Computed values

[PBE0-D3(BJ)/SMD//B3LYP-D4 with no outer waters and a literature proton hydration energy] the aqueous equilibrium [PtCl3(OH)3]²⁻ + Cl⁻ + H⁺ ⇌ [PtCl4(OH)2]²⁻ + H2O (remark: not checked against measurements, and ωB97M-V/SMD's mean absolute error on binding constants is 8.1 log units): log_10 K (25 °C) = 15.8
[ωB97M-V/C-PCM//B3LYP-D4 with no outer waters] formation of [Hf(C2O4)2(H2O)4] and H2O from [Hf(C2O4)(OH)2(H2O)3] and C2H2O4 in aqueous solution, ligand, in any protonation state: oxalate (remark: not checked against measurements, and ωB97M-V/SMD's mean absolute error on binding constants is 8.1 log units): log_10 K (25 °C) = 7.5
[PBE0-D3(BJ)/SMD//B3LYP-D4 with 12 explicit outer waters] the aqueous equilibrium [NbOF2(OH)2(H2O)]⁻ + HF ⇌ [NbOF3(OH)(H2O)]⁻ + H2O (remark: not checked against measurements, and ωB97M-V/SMD's mean absolute error on binding constants is 1.8 log units): log_10 K (25 °C) = 3.9
[ωB97M-V/SMD//B3LYP-D4 with no outer waters] reaction [SiO(OH)3]⁻ + C4H6O5 ⇌ [Si(C4H4O5)(OH)3]⁻ + H2O in aqueous solution, ligand, in any protonation state: L-malate (remark: not checked against measurements, and ωB97M-V/SMD's mean absolute error on binding constants is 8.1 log units): log_10 K (25 °C) = 9.8, standard reaction free energy ΔG° at 25 °C = -55.8 kJ/mol
[r2SCAN-D4/SMD//B3LYP-D4 with no outer waters] the aqueous equilibrium [Ge(OH)4] + C2H4O3 ⇌ [Ge(C2H2O3)(OH)2(H2O)] + H2O, ligand, in any protonation state: glycolate (remark: not checked against measurements, and ωB97M-V/SMD's mean absolute error on binding constants is 8.1 log units): log_10 K (25 °C) = -0.5
[LC-ωPBE-D3(BJ)/SMD//B3LYP-D4 with no outer waters] reaction [Zr(OH)4(H2O)2] + C2H6O2 ⇌ [Zr(C2H5O2)(OH)3(H2O)] + 2 H2O in aqueous solution, ligand, in any protonation state: ethylene glycol (remark: not checked against measurements, and ωB97M-V/SMD's mean absolute error on binding constants is 8.1 log units): log_10 K (25 °C) = 1.8
[r2SCAN-D4/SMD//B3LYP-D4 with no outer waters] formation of [Ta(H3SiO4)(OH)4(H2O)] and H2O from [TaO(OH)3(H2O)2] and H4SiO4 in aqueous solution, ligand, in any protonation state: silicate (remark: not checked against measurements, and ωB97M-V/SMD's mean absolute error on binding constants is 8.1 log units): log_10 K (25 °C) = 5.0
[LC-ωPBE-D3(BJ)/SMD//B3LYP-D4 with no outer waters] reaction [Zr(OH)4(H2O)2] + C5H8O2 ⇌ [Zr(C5H7O2)(OH)3(H2O)] + 2 H2O in aqueous solution, ligand, in any protonation state: acetylacetonate (remark: not checked against measurements, and ωB97M-V/SMD's mean absolute error on binding constants is 8.1 log units): log_10 K (25 °C) = 7.0